{"compound": "bare W(110) versus amorphous SiO2 with 4.1 OH per nm²", "system": "initial uptake of HfI4 after the inhibitor aniline (100 Pa; a layer with a one-molecule gap in each cell wherever it stays), precursor at 10 Pa", "method": "transition-state theory on r²SCAN+rVV10 (no better than guessing on published processes)", "remark": "this method missed its lab check on sticking probabilities; first steps on ideal surfaces, not a film's selectivity; one patch of a glass that a learned potential made; the reference surface relaxed to a lower form; the slab has a lower form; this approach missed its lab check on selectivity; uptake on W(110) may be too high", "log10 of the ratio of the uptake rate on W(110) to that on SiO2 at 150 °C": 0.0, "log10 of the ratio of the uptake rate on W(110) to that on SiO2 at 250 °C": 0.0, "log10 of the ratio of the uptake rate on W(110) to that on SiO2 at 350 °C": 0.0}